Within DFT-PBEsol, a neutral vacant Mn site (VMn) in SrMnNiGe2 (space group I-4m2) (25-atom cell) is found to have an electronic density of states near the Fermi level (within about 0.4 eV) of 0.602 states/eV per atom, a spin polarisation in the vicinity of the Fermi level of 5.30 %, a net spin magnetic moment per cell of 9.107 μ_B and a largest on-site spin moment of 2.521 μ_B.

Sc5Se4S (space group Immm) was studied in DFT-HSE06, where its electronic density of states near the Fermi level (within about 0.4 eV) equals 0.494 states/eV per atom.

Within r²SCAN+rVV10, a Zn atom occupying a Li lattice site (ZnLi) in RbLiCrO4 (space group P6_3) (1 in 6) is found to have a net spin magnetic moment per cell of 1 μ_B and a largest on-site spin moment of 0.278 μ_B.

TiSiC2 (11-20) (space group R3m) (6.3 Å film) was studied in PET-MAD-S 1.6+D3(BJ) (machine-learned potential) (remark: doubtful: the cells may differ in a second way, such as a distortion that only some of them made, so their differences needn't come from the stated change), where its surface energy σ equals 2.37 J/m2.